Compound & Space group & Case & Method & Remark & Result \\
\hline
delafossite RhAgO$_{2}$ & - & self-trapped hole & r2SCAN meta-GGA & no self-trapped carrier was found & polaron binding energy 0.00 eV \\
strontium selenite (SrSeO$_{3}$) & P2$_{1}$/c & self-trapped electron & r2SCAN+rVV10 & - & polaron binding energy 1.50 eV; level depth from the CBM (E$_{CBM}$ − E) 3.89 eV; lattice deformation energy 2.39 eV; hopping activation energy E$_{a}$ 0.97 eV \\
Al$_{2}$Sr$_{5}$Sb$_{6}$ & Pnma & self-trapped electron & r2SCAN+rVV10 & - & polaron binding energy 0.02 eV; level depth from the CBM (E$_{CBM}$ − E) 0.27 eV; lattice deformation energy 0.25 eV \\
Sr$_{3}$GeO & Pnma & self-trapped hole & r2SCAN+rVV10 & no self-trapped carrier was found & polaron binding energy 0.00 eV \\